r2SCAN predicts that Mg8Cu2AlZn (P422) (+0.5% uniaxial strain along [001]) has a density of states N(E) averaged over approximately E_F ± 0.4 eV of 0.340 states/eV per atom, a strain-induced change in total energy of 0.146 meV atom⁻¹ and a uniaxial stress σ (positive in tension) of 0.504 GPa. PBEsol gives Sc₃IrPt₂ (No. 12) (remark: doubtful: the cells may differ in a second way, such as a distortion that only some of them made, so their differences needn't come from the stated change) a density of states N(E) averaged over approximately E_F ± 0.4 eV of 0.575 states/eV per atom. vdW-DF2 predicts that LuPd₂Ag (No. 12) has a density of states N(E) averaged over approximately E_F ± 0.4 eV of 0.440 states/eV per atom. WC gives TaMnRu₂ (No. 123) a density of states N(E) averaged over approximately E_F ± 0.4 eV of 0.606 states/eV per atom, a spin polarization P close to the Fermi level of 34.42 % and a largest local magnetic moment (spin contribution) of 3.288 μ_B. optPBE-vdW predicts that TiTa₂AlC₂ (No. 194) (lattice parameters set to TiMo₂AlC₂ values) has a density of states N(E) averaged over approximately E_F ± 0.4 eV of 0.266 states/eV per atom. HSE06 gives Ni₁₀SiGe (No. 2) a density of states N(E) averaged over approximately E_F ± 0.4 eV of 0.309 states/eV per atom, a spin polarization P close to the Fermi level of -16.39 % and a largest local magnetic moment (spin contribution) of 0.998 μ_B. r2SCAN+rVV10 gives Cu₃BiSe₄ (No. 121) a density of states N(E) averaged over approximately E_F ± 0.4 eV of 0.555 states/eV per atom. HSE06+D3(BJ) gives Sb₅AsP₆ (No. 157) a density of states N(E) averaged over approximately E_F ± 0.4 eV of 0.136 states/eV per atom and a ΔE_mix vs. P-3m1 AsP and P-3m1 SbP of 5.281 meV atom⁻¹. PBEsol predicts that TaTiB₄ (No. 47) (m/n superlattice, m = 1, n = 1) has a density of states N(E) averaged over approximately E_F ± 0.4 eV of 0.237 states/eV per atom, a G_H of 253.2 GPa, a Hill Young's modulus E_H of 590.1 GPa, an orientationally averaged unscreened plasma frequency of 6.987 eV, a direction-averaged ρλ of 8.529 10⁻¹⁶ Ω m² and a ν_H of 0.166. r2SCAN gives MgMnPt₂ (No. 47) (under 4.5 GPa) a density of states N(E) averaged over approximately E_F ± 0.4 eV of 0.287 states/eV per atom, a Γ-point frequency of the computational cell's topmost phonon branch of 315.0 cm^-1 and a largest local magnetic moment (spin contribution) of 4.164 μ_B. PBEsol predicts that Ni₂MnCu (No. 15) (remark: not the ground state) has a density of states N(E) averaged over approximately E_F ± 0.4 eV of 1.034 states/eV per atom, a spin polarization P close to the Fermi level of -9.70 %, a G_H of 75.45 GPa, a Hill Young's modulus E_H of 198.1 GPa, a Γ-point frequency of the computational cell's topmost phonon branch of 303.1 cm^-1 and a largest local magnetic moment (spin contribution) of 3.159 μ_B. r2SCAN predicts that SrMgAg₂AlIn (No. 12) has a density of states N(E) averaged over approximately E_F ± 0.4 eV of 0.378 states/eV per atom, a Γ-point frequency of the computational cell's topmost phonon branch of 273.8 cm^-1 and a ΔE_mix vs. P-3m1 SrMgAg₂In₂ and P-3m1 SrMgAg₂Al₂ of 0.136 meV atom⁻¹. MN15-L predicts that Mn₂SnNi₉ (No. 164) has a density of states N(E) averaged over approximately E_F ± 0.4 eV of 0.749 states/eV per atom, a spin polarization P close to the Fermi level of -49.48 % and a largest local magnetic moment (spin contribution) of 4.004 μ_B. PBEsol predicts that Mg₄Mn₄Si₃Ge (No. 107) (+1.5% axial strain along [110] at fixed cross-section) (remark: not the ground state) has a density of states N(E) averaged over approximately E_F ± 0.4 eV of 0.556 states/eV per atom, a spin polarization P close to the Fermi level of -14.26 %, a largest local magnetic moment (spin contribution) of 1.823 μ_B, a strain-induced change in total energy of 1.762 meV atom⁻¹ and a uniaxial stress σ (positive in tension) of 2.359 GPa. r2SCAN predicts that Pt₂RhAuZn₂ (No. 139) has a density of states N(E) averaged over approximately E_F ± 0.4 eV of 0.613 states/eV per atom, a Γ-point frequency of the computational cell's topmost phonon branch of 223.8 cm^-1 and a ΔE_mix vs. P4/mmm Pt₃AuZn₂ and P4/mmm Rh₃AuZn₂ of 0.053 meV atom⁻¹. WC predicts that Ag₃SbO₄ (No. 218) has a density of states N(E) averaged over approximately E_F ± 0.4 eV of 0.400 states/eV per atom. HSEsol+SOC gives Sn3Sb2Se6 (P-31m) a density of states N(E) averaged over approximately E_F ± 0.4 eV of 0.123 states/eV per atom. r2SCAN gives Hf3TiZr4N2 (Fmmm) a density of states N(E) averaged over approximately E_F ± 0.4 eV of 0.826 states/eV per atom, a Γ-point frequency of the computational cell's topmost phonon branch of 528.8 cm^-1 and a ΔE_mix vs. P4/mmm Hf₂Zr₂N and P4/mmm Ti₂Zr₂N of 6.783 meV atom⁻¹. LAK gives Ge3C (P-4m2) a density of states N(E) averaged over approximately E_F ± 0.4 eV of 0.051 states/eV per atom. HSE03 gives ScCoIr₂B₂ (No. 66) (biaxial ε_∥ = -1%, (010) plane) a density of states N(E) averaged over approximately E_F ± 0.4 eV of 0.280 states/eV per atom, a strain-induced change in total energy of 3.627 meV atom⁻¹ and an average in-plane stress (tensile positive) of -4.838 GPa. rVV10 predicts that CaFe₂Si₂ (No. 69) has a density of states N(E) averaged over approximately E_F ± 0.4 eV of 0.869 states/eV per atom, a spin polarization P close to the Fermi level of -41.14 % and a largest local magnetic moment (spin contribution) of 0.860 μ_B. vdW-DF3-opt1 predicts that Y₃Zr₂TiN₆ (No. 12) has a density of states N(E) averaged over approximately E_F ± 0.4 eV of 0.291 states/eV per atom and a ΔE_mix vs. R-3m YTiN₂ and R-3m YZrN₂ of 13.96 meV atom⁻¹. optPBE-vdW gives Al2In2N2PAs (Cm) a density of states N(E) averaged over approximately E_F ± 0.4 eV of 0.148 states/eV per atom and a ΔE_mix vs. Cm In₄N₂PAs and Cm Al₄N₂PAs of 8.060 meV atom⁻¹. HSE06 gives V₄Ru₆ZnIn (No. 139) a density of states N(E) averaged over approximately E_F ± 0.4 eV of 0.568 states/eV per atom and a ΔE_mix vs. P4/mmm V₂Ru₃Zn and P4/mmm V₂Ru₃In of 3.515 meV atom⁻¹.